PBEsol run on NpPaO6 in Fm-3m, No. 225 finished: E_form = -2.91 eV per atom
r²SCAN run on thorium oxysulfide (ThOS) in P4/nmm, No. 129 finished: E_form = -3.36 eV per atom
r2SCAN+rVV10 run on Pb2BaP2 in P-3m1, No. 164 finished: E_form = -0.62 eV per atom
r²SCAN run on ordered Hf0.5Ti0.5C in R-3m, No. 166 finished: E_form = -0.99 eV per atom
r²SCAN run on KBaNb2O6 in Fm-3m finished: E_form = -2.98 eV per atom
PBEsol run on PtRhHfSc in F-43m, No. 216 finished: E_form = -0.99 eV per atom
r²SCAN run on Pt4Pd4Mo in I4/mmm, No. 139 finished: E_form = -0.16 eV per atom
r²SCAN run on antiperovskite InSc3C finished: E_form = -0.80 eV per atom